{"formula": "bare W(110)", "case": "surface W atom (bonded to 10 W, and to Cl of the adsorbate; level with the adsorbate-free surface's top heavy atom; one of 7 alike) beside reacted NbCl5 (split into Cl2Nb (on W) and 3 × Cl (on W)), coverage 0.88 per nm²", "xc": "RPBE ΔSCF on r2SCAN+rVV10 geometries", "remark": "its lab check passed, but had no case like this; other products may be lower", "core-level W 4f7/2 binding energy (from the Fermi level, calibrated to one measured line) [eV]": 31.26, "core-level W 4f7/2 binding-energy shift (relative to the substrate's own line) [eV]": -0.13}